Calculated properties

DFT-PBEsol predicts that AlZn<sub>3</sub>Ca(100) [I4mm] (8.3 Å film) has a near-Fermi-level density of states (DOS, window half-width ≈ 0.2 eV) of 0.485 states/eV per atom. SCAN+rVV10 gives ruthenium replacing iridium (Ru<sub>Ir</sub>) (next to 6 Hf, 4 Ir and 2 Mg) in Ir<sub>6</sub>Hf<sub>5</sub>Mg [C2/m] (1 in 12) a substitutional energy of 0.36 eV.